compound & symmetry & system & measured & method & calculated band gap E_g [eV] \\
\hline
HfCo2Si2 & I4/mmm & +2.4% shear strain between [100] and [001] & - & HISS & 0.0 \\
AgAl3Ba2 & R-3m & - & - & DFT-HSE06 & 0.0 \\
TiMgF6 & Fm-3m & - & - & DD-RSH-CAM & 11.5 \\
zinc-blende CdS & F-43m & +4.5% shear strain between [001] and [110] & unstrained CdS (sphalerite, F-43m): band gap = 2.42 eV (298 K) & SCAN0 & 2.9 \\